DFT results

formula  space group  case  method  remark  result
amorphous oxide of In and Ga in the atomic ratio 1:2  -  Ga atom (bonded to 4 O; to 5 O without the defect; 2.35 Å from the defect) at interstitial H (charge -1; as a hydroxyl; nearest metals Ga at 2.4 Å, Ga at 2.4 Å, Ga at 2.5 Å, Ga at 2.7 Å and In at 2.9 Å)  LAK on r2SCAN geometries  such values missed their lab check; a learned potential made the glass; metals trap two of the electrons, and in HSE06 such forms are almost never as stable as charge +1; includes a lasting rearrangement of the glass  C_Q (e²qQ/h) of ⁷¹Ga -22.6 MHz
clean Mo(100) surface after addition of 5.1 F/nm²  -  recoil ejection of Mo from the surface, outward normal recoil of Mo (9 Mo-Mo, 1 Mo-F surface bonds, depth 1.48 Å below the top atom), cell area 0.79 nm², 0 K  DFT (r2SCAN)  -  pre-kick average length of its Mo-Mo surface bonds 2.91 Å; bond length d_Mo–F to the substrate before the impulse 2.14 Å; pre-kick Bader charge of the kicked Mo 0.24 e; mean Bader charge on the bonded F neighbors before the kick -0.69 e; mean Bader charge on the bonded Mo neighbors before the kick 0.14 e
4H-SiC  -  B-vacancy pair (B(C)–Va(Si)), on the hexagonal site of Si and the quasi-cubic site of C, magnetic moment 1 μB at charge 0 and 2 μB at charge -1, metastable configuration at charge 0  DD-r2SCAN + one-dimensional multiphonon theory with HSE06 coupling  the same atoms are lower as another defect; may be a broken-symmetry spin state; from an extrapolated curve; other routes probably dominate; such values missed their lab check badly, and real capture can be far faster  σp(T = 300 K) for direct multiphonon capture of a hole at a defect of charge -1 4.5e-18 cm²
amorphous In-Ga-Zn-O (In:Ga:Zn = 5:1:6)  -  Zn atom (bonded to 5 O; 3.46 Å from the defect) at interstitial H (charge -1; as a hydroxyl; nearest metals Ga at 2.4 Å, In at 2.5 Å, Ga at 2.5 Å, Zn at 2.6 Å and Zn at 2.6 Å)  DFT (r2SCAN)  not checked against measurements; a learned potential made the glass; it may ionize in a larger cell; metals trap two of the electrons, and in HSE06 such forms are almost never as stable as charge +1; includes a lasting rearrangement of the glass; without the cell's charged background, about 0.2 eV higher per unit of positive charge; with the core hole its sign may differ  initial-state Zn 1s core-level binding energy shift relative to the Zn average in the defect-free film -0.11 eV; initial-state ΔBE(Zn 1s) vs. the same atom without the defect 0.07 eV
(111) face of bare aluminum  -  ordered monolayer of the thiol C8H18S (R-SH → RS* + ½ H2, R = octyl), grafting density 3.63 molecules/nm², 1 per simulation cell  r2SCAN+rVV10 on rev-vdW-DF2 geometries  this kind of calculation missed its lab check; such changes were mostly too negative; a thicker slab binds a little more weakly  ΔWF upon coating -0.93 eV
hydroxylated monoclinic HfO2(-111), with 2.3 terminal OH and 2.3 bridging OH per nm²  -  reaction O-ZrCl3* + H2O → O-ZrCl2(OH)* + HCl (co-reactant's ligand exchange; following O-H* + ZrCl4 → O-ZrCl3* + HCl; the grafted Zr is bonded to two O and one OH of the surface), 1.31 nm² cell  HSE06-D3(BJ)//r2SCAN+rVV10  not checked against measurements  E(pre-reaction complex) − E(surface) − E(gas-phase reactant) -1.42 eV; E(separated products) − E(separated reactants) 0.46 eV; ΔE_rxn (separated reactants → separated products, best site found) 0.12 eV; relative energy of the adsorbed product state before desorption (separated reactants = 0) -0.12 eV; desorption energy E_des of the gaseous product 0.58 eV
interstitially incorporated O2 molecule in underdense amorphous InGaZnO4 (density 4.75 g cm⁻³)  -  adjacent to a void, where the 0 charge state is a spin-triplet O2 molecule with one O coordinated to Zn at 2.42 Å and the other to no cation  DFT (r2SCAN)  a learned potential made the glass; not checked against measurements, and a related check on crystals missed; one site in one model; in a larger cell the conduction band may take its electrons  Ec − ε(-/0) 0.22 eV; Ec − ε(2-/-) 0.22 eV
amorphous oxide of In and Zn in the atomic ratio 2:1  -  In atom (bonded to 5 O at 2.09 to 2.18 Å), defect-free, melt-quenched sample 5  DFT (r2SCAN)  such values missed their lab check, which had only other elements; a learned potential made the glass  C_Q(¹¹⁵In) 156 MHz; quadrupolar asymmetry 0.81
OH-terminated α-cristobalite SiO2(101) with 4.9 single Si-OH groups per nm²  -  band of the S-H stretch of SH bonded to Hf (one mode per cell) at the reacting site after the step O-HfBr3* + H2S → O-HfBr2(SH)* + HBr (earlier: HfBr4 binds at O-H and loses Br as HBr), cell covering 1.6 square nanometres  rev-vdW-DF2  not checked against measurements; the product may have lower forms  IR band intensity per simulation cell (electric field along the surface normal) 0.1 km/mol
amorphous In-Zn oxide (In:Zn = 1:5)  -  O atom (neighbours Zn at 1.89 Å (which has 4 O), Zn at 1.92 Å (4 O), Zn at 1.96 Å (4 O), Zn at 2.04 Å (5 O); 3.36 Å from the defect) at an O vacancy (charge +2; the missing O was bonded to 4 Zn; nearest metals Zn at 1.7 Å, Zn at 2.1 Å, Zn at 2.9 Å, Zn at 2.9 Å and Zn at 3.0 Å)  r2SCAN with half a core hole  such values missed their lab check; a learned potential made the glass  defect-induced shift of the same atom's O K-edge onset -0.35 eV; centre-of-gravity shift of the O K-edge absorption spectrum with respect to the same atom in the defect-free cell 0.32 eV
β-Ga2O3 (C2/m) with Nb on 1.67% of the Ga sites (6.3×10²⁰ cm⁻³)  -  periodic array of neutral dopants, site beside 6 O, at the undoped r2SCAN lattice, site symmetry m, no spin-orbit coupling  LAK on r2SCAN geometries  the same calculation in HSE06 missed its lab check; dopant states pin the Fermi level, so the carrier count is an estimate  computed doping-induced band gap change between the host-like band edges 0.063 eV
(111) face of bare palladium  -  ordered monolayer of the phosphonic acid C6H7O3P (R-PO(OH)2 → RPO3H* + ½ H2, R = phenyl), grafting density 3.81 molecules/nm², 2 per simulation cell  rev-vdW-DF2  not checked against measurements; r2SCAN+rVV10's magnetism here may be an artefact  energy of reaction per attached molecule starting from the unfunctionalised substrate and the gas (negative if downhill) -1.35 eV; area-normalised energy of reaction between the uncoated substrate and the vapour (negative when exothermic) -5.2 eV/nm²; work function Φ of the uncoated substrate 5.58 eV
amorphous In-Ga-Zn-O (In:Ga:Zn = 10:1:1)  -  Ga atom (neighbours O at 1.85, 1.86, 2.06 and 2.11 Å; H at 1.62 Å; nearest metal In at 3.07 Å; 1.62 Å from the defect) at an O vacancy holding two H (charge 0; as two H on metals; the missing O was bonded to 3 In and 1 Ga; nearest metals Ga at 1.8 Å, In at 2.3 Å, In at 2.4 Å, In at 2.5 Å and In at 3.6 Å)  DFT (r2SCAN)  not checked against measurements; a learned potential made the glass; includes a lasting rearrangement of the glass; with the core hole its sign may differ  initial-state Ga 1s core-level binding energy shift relative to the Ga average in the defect-free film 0.20 eV; initial-state ΔBE(Ga 1s) vs. the same atom without the defect 0.17 eV
Ga2O3 in the amorphous phase  -  Ga atom (bonded to 5 O; 3.72 Å from the defect) at an O vacancy (charge +2; the missing O was bonded to 2 Ga; nearest metals Ga at 2.5 Å, Ga at 2.9 Å, Ga at 3.2 Å, Ga at 3.4 Å and Ga at 3.6 Å)  DFT (r2SCAN)  such values missed their lab check; a learned potential made the glass; includes a lasting rearrangement of the glass; the sign means little, as η is near 1  C_Q (e²qQ/h) of ⁷¹Ga -19.1 MHz; quadrupolar asymmetry 0.92
Si dangling bond back-bonded to three O atoms near the SiO2/Si(001) interface  -  3.1 Å into the amorphous SiO2 from interface 1, total charge 0, reaction: Si• + HF → Si-F + H  hybrid DFT (HSE06)  one path at one site in one model; not checked against measurements  barrier for the forward reaction 0.94 eV
bare Ge(100), with buckled dimers (p(2×2))  -  O atom (in MoO2; bonded to Mo, and to Ge of the surface) of the adsorbed product of the step MoO2Cl* → MoO2* + Cl* (earlier: MoO2Cl2 dissociates at its bond to Cl), coverage 0.78 per nm²  r2SCAN ΔSCF on r2SCAN+rVV10 geometries  its lab check passed, but had no case like this; the product may have lower forms  O 1s core ionization energy (relative to the vacuum level of the surface with no adsorbate, calibrated using one experimental peak) 534.77 eV
ScF3(100) at its sixfold site  -  reaction Sc(NMe2)* + 2 F* → Sc vacancy + ScF2(NMe2)(g) at a top Sc atom (originally bonded to 6 F), 1.62 nm² cell  HSE06-D3(BJ)//r2SCAN+rVV10  not checked against measurements; includes a rearrangement of the surface; the vacancy's form may be peculiar to r2SCAN+rVV10  energy required for desorption of the etch product 5.08 eV
GaN (gallium nitride)  -  In-N pair (In(Ga)–N(i)), overall spin moment 1 μB when the defect charge is +2, 2 μB when it is +1  hybrid DFT (HSE06)  the pair isn't bound at some charges; such values missed their lab check  full width at half maximum of the emission band at 0 K for electron capture at charge +2 0.51 eV
2H-MoSe2  -  Fe-on-Mo substitution (Fe(Mo))  hybrid DFT (HSE06)  -  shortest Fe–Se bond length, q = -4 2.49 Å; Fe dopant offset from the lattice site at q = -4 0.06 Å
N migration (inward) at ZrSi2(021) (Si termination)  -  a, b, c with c < a < b, 9.8 atoms of N per nm² adsorbed (6 per cell), weakest-bound atom's move from its most favourable surface site to its most favourable site at most 2.58 Å below the surface, the others remaining on the surface  r2SCAN+rVV10 + harmonic transition-state theory on rescaled rev-vdW-DF2 geometries and vibrations  not checked against measurements; the layer reconstructs the surface, and other reconstructions may be lower  log₁₀(k/s⁻¹) at 200 °C 7.0; log₁₀(k/s⁻¹) at 300 °C 8.1; log₁₀(k/s⁻¹) at 400 °C 8.8
GeS2 glass  -  one Ne atom, at one cell's bottleneck, in a ring of 9 Ge and 8 S atoms, centred 2.4 Å from the nearest atom of the undisturbed glass, closest contact Ne to S 2.84 Å  r2SCAN on r2SCAN+rVV10 geometries  not checked against measurements; a learned potential made the glass; the top is approximate, as no saddle converged  activation energy for permeation, from the gas phase to the top of the easiest path through the glass 0.34 eV
O at an interstitial site in amorphous In-Ga oxide (In:Ga = 1:5 at. ratio)  -  mean of the values at the individual sites  HSE06 (relaxed in HSE06)  a learned potential made the glass; not checked against measurements, and a related check on crystals missed  effective correlation energy U -0.87 eV
alpha-Al2O3  R-3c  Co interstitial (Co(i)), +1 charge state with 2 unpaired e⁻  hybrid DFT (HSE06)  -  on-site force constant of Co along the softest direction 17.1 eV/Å²; middle eigenvalue of the on-site force-constant matrix of Co 17.1 eV/Å²; on-site IFC of Co (stiffest axis) 25.1 eV/Å²
HfZrO4  Pc  Sc on Hf's site next to Ta on Hf's site, polar orthorhombic phase, Hf and Zr in alternate (001) planes, charge -1, spin 1/2, about C1 symmetry, nucleus: O with 1 Ta at 2.13 Å, 2 Zr at 2.15 to 2.24 Å and 1 Hf at 2.25 Å, 2.13 Å from the atom with the most spin  r2SCAN on HSE06 geometries  in a test radical the isotropic part was over 25% off the all-electron value  isotropic ¹⁷O hyperfine constant A_iso -2.50 MHz; electron–nuclear dipolar coupling constant T for ¹⁷O (A∥ = A_iso + 2T) -3.29 MHz